Within r2SCAN, Cu3Al14S24 (Cm) is found to have a computed band gap of 0.00 eV.
Rb$_{3}$ZnBr$_{5}$ (No. 62) was studied in HSE06, where its computed band gap equals 4.97 eV.
Within r2SCAN, SrPtNpO6 (P-31c) is found to have a computed band gap of 1.72 eV.
C$_{6}$H$_{22}$Cl$_{4}$N$_{2}$Sn (No. 2) was studied in HSE06, where its computed band gap equals 5.69 eV.
Within HSE06, RaCr(AsO$_{4}$)$_{2}$ (No. 12) is found to have a computed band gap of 2.41 eV.
Ti2Mn2RhIrGa2 (P-4m2) was studied in r2SCAN, where its computed band gap equals 0.14 eV.
Within r2SCAN, Sr2ScAg3Sn4 (P-4m2) is found to have a computed band gap of 0.00 eV.
Within HSE06, Pb$_{2}$PtBr$_{8}$ (No. 12) is found to have a computed band gap of 2.02 eV.
MoFeCa2O6 (C2/m) was studied in HSE06, where its computed band gap equals 0.99 eV.
cesium hexafluorozirconate (No. 164) was studied in HSE06, where its computed band gap equals 9.22 eV.
Within r²SCAN+rVV10, C12H9CdN3O4 (P-1) is found to have a computed band gap of 3.40 eV.
gallium oxide (No. 160) was studied in HSE06, where its computed band gap equals 3.78 eV. In the lab, Ga2O3 (C2/m) shows a band gap of 4.9 eV (bulk).
Within HSE06, Tl$_{3}$B$_{3}$Se$_{10}$ (No. 2) is found to have a computed band gap of 2.13 eV.
RbLiTeCl$_{6}$ (No. 149) was studied in HSE06, where its computed band gap equals 3.87 eV.
FePt2Be (P4/mmm) was studied in r2SCAN, where its computed band gap equals 0.00 eV.
Within HSE06, KAg$_{2}$(SeO$_{3}$)$_{2}$ (No. 2) is found to have a computed band gap of 0.90 eV.